First-principles data

Within DFT-LDA, a (010)-oriented surface of Pd₂CoHf₃Ge₃ in Amm2 (5.9 Å thick film) is found to have a theoretical band gap of 0.00 eV.
A (110)-oriented surface of MoSi2-type Ni₂Ta (6.7 Å thick film) was studied in GGA-PBE, where its work function equals 4.63 eV.